Calculated properties

compound; symmetry; case; theory; remark; result
dhcp Co; -; (10-10) surface, 6.5 Å thick film; r2SCAN; -; "electronic density of states near the Fermi level (within about 0.2 eV) 0.941 states/eV per atom; spin polarization near the Fermi level -73.11 %; maximum local spin moment 1.961 μ_B"
InSb; #59; (010) surface, 9.1 Å thick film; optB86b-vdW; -; electronic density of states near the Fermi level (within about 0.2 eV) 0.716 states/eV per atom
CaCO; I4mm; (100) surface, 9.0 Å film; PBEsol; -; electronic density of states near the Fermi level (within about 0.2 eV) 0.543 states/eV per atom
RuPd2NiGe2; P-4m2; (001) surface, 19.5 Å film; r2SCAN; -; electronic density of states near the Fermi level (within about 0.2 eV) 0.838 states/eV per atom
Ag; -; (001) surface, 8.2 Å thick film; PBEsol; -; electronic density of states near the Fermi level (within about 0.2 eV) 0.288 states/eV per atom
rock-salt NbC; Fm-3m; -; r2SCAN; -; "electronic density of states near the Fermi level (within about 0.2 eV) 0.353 states/eV per atom; mean Fermi speed 8.446 10⁵ m/s"
Hg2AsI; #160; -; WC; -; electronic density of states near the Fermi level (within about 0.2 eV) 0.086 states/eV per atom
HfSnS2Se2; P2/m; -; r2SCAN+rVV10; doubtful; electronic density of states near the Fermi level (within about 0.2 eV) 0.081 states/eV per atom
CuNi; #187; (11-20) surface, 4.9 Å thick film; PBEsol; -; "electronic density of states near the Fermi level (within about 0.2 eV) 1.314 states/eV per atom; spin polarization near the Fermi level -61.46 %; maximum local spin moment 0.511 μ_B"
TiNbN2; I41/amd; (001) surface, 4.3 Å film; PBEsol; -; electronic density of states near the Fermi level (within about 0.2 eV) 0.638 states/eV per atom
CrB-type MoB; -; (001) surface, 10.7 Å thick film; WC; -; electronic density of states near the Fermi level (within about 0.2 eV) 0.620 states/eV per atom
Al; Fm-3m; (111) surface, 9.3 Å film; r2SCAN; -; electronic density of states near the Fermi level (within about 0.2 eV) 0.456 states/eV per atom
TiZrSi2; #31; -; PBE; -; electronic density of states near the Fermi level (within about 0.2 eV) 0.299 states/eV per atom
hexagonal NbSi2; -; (0001) surface, 10.9 Å thick film; r2SCAN+rVV10; -; electronic density of states near the Fermi level (within about 0.2 eV) 0.731 states/eV per atom
ZnAu; #194; (10-10) surface, 10.5 Å thick film; PBE; -; electronic density of states near the Fermi level (within about 0.2 eV) 0.200 states/eV per atom
3R-NbS2; -; 2D sheet, 5 monolayers; PBE+D3(BJ); -; electronic density of states near the Fermi level (within about 0.2 eV) 0.854 states/eV per atom
CoMo2; #140; (101) surface, 5.5 Å thick film; PBE; -; electronic density of states near the Fermi level (within about 0.2 eV) 1.346 states/eV per atom
Cu; -; (001) surface, 3.6 Å thick film; r2SCAN+rVV10; -; electronic density of states near the Fermi level (within about 0.2 eV) 0.321 states/eV per atom
A7 Sb; -; (0001) surface, 11.0 Å thick film; PBE+SOC; doubtful; electronic density of states near the Fermi level (within about 0.2 eV) 0.081 states/eV per atom
Ba2SrSi6; P-3m1; -; PBEsol; -; "electronic density of states near the Fermi level (within about 0.2 eV) 0.307 states/eV per atom; VRH shear modulus G 38.33 GPa; Hill-averaged Young's modulus 94.45 GPa; second-order elastic constant C11 128.4 GPa; second-order elastic constant C12 45.59 GPa; second-order elastic constant C13 33.64 GPa"
CoCrSi2; P21; (001) surface, 13.6 Å film; PBEsol; -; "electronic density of states near the Fermi level (within about 0.2 eV) 0.683 states/eV per atom; spin polarization near the Fermi level -21.33 %; maximum local spin moment 2.480 μ_B"
ZrGe; #194; -; AM05; -; "electronic density of states near the Fermi level (within about 0.2 eV) 0.362 states/eV per atom; mean Fermi speed 4.389 10⁵ m/s"
LaCoAl4; Pmma; (001) surface, 20.8 Å film; PBE; -; electronic density of states near the Fermi level (within about 0.2 eV) 0.344 states/eV per atom
AgMo; #11; (010) surface, 12.3 Å thick film; r2SCAN+SOC; -; electronic density of states near the Fermi level (within about 0.2 eV) 0.676 states/eV per atom